Computed values

Crystal, Symmetry, Functional, Lowest ω_opt(Γ) (< 0 if imaginary) [cm^-1]
Cs4Au2BiSb, Amm2, GGA-PBEsol, 23.36
Sn3Ti2S10, P-3m1, MACE-MPA-0+D3(BJ) (machine-learned potential), 18.71